otherwise H-terminated Si(110), band of the umbrella of SiH3 bonded to Si (one mode per cell) at the reacting site before the step Si2H5* → SiH* + SiH4(g) (at two bonded surface atoms (Si-Si2H5 and Si-H)), cell covering 1.3 square nanometres / rev-vdW-DF2 (remark: not checked against measurements) / absolute IR intensity A per cell (E-field perpendicular to the surface) 54 km/mol
amorphous SiO2 slab bearing 4.1 OH per square nanometer of surface, band of the twist of CH2 bonded to two C (one mode per cell) at the reacting site after the step O-H* + Si(nPr)(OMe)3 → O-Si(nPr)(OMe)2* + MeOH, cell covering 1.5 square nanometres / DFT-PBEsol (remark: not checked against measurements; one small patch, and a learned potential made the glass; the product may have lower forms; rough, from few k-points) / IR band intensity per simulation cell (sum over both field directions parallel to the surface) 0.8 km/mol
hydroxylated m-HfO2(-111) surface (OH coverage: 2.3 nm⁻² terminal, 2.3 nm⁻² bridging), band of the rock of CH3 bonded to Si (the higher in wavenumber of 2 such; 3 modes per cell) at the reacting site after the step O-H* + SiMe2(NMe2)2 → O-SiMe2(NMe2)* + HNMe2, cell covering 1.3 square nanometres / rev-vdW-DF2 (remark: not checked against measurements; the product may have lower forms) / absolute IR intensity A per cell (E-field perpendicular to the surface) 38 km/mol
β-Si3N4(0001) functionalized with NH2 at 6.0/nm² and NH at 6.0/nm², band of the rock of NH2 bonded to N (mixed with the bend of NH bonded to Mo and N; one mode per cell) at the reacting site after the step N-MoF5* + N2H4 → N-MoF4(NHNH2)* + HF (earlier: MoF6 binds at N-H and loses F as HF; one surface proton had also moved), cell covering 1.5 square nanometres / DFT-PBEsol (remark: not checked against measurements; the product may have lower forms) / absolute IR intensity A per cell (E-field perpendicular to the surface) 7.5 km/mol